Simulation summary

Crystal, Theory, Remark, ΔE of reaction with adsorbates at infinite separation [eV]
reaction Ni(PF3)* → Ni* + PF3* on Ni/Si-terminated NiSi(010) (axes b < a < c), r2SCAN+rVV10//rev-vdW-DF2, this method puts whole depositions too far uphill, 0.52
CHCHCHCHC* → CCHCHCHC* + H* step on the (101) face of Al/Cu-terminated θ-CuAl2, rev-vdW-DF2, not checked against measurements, 0.40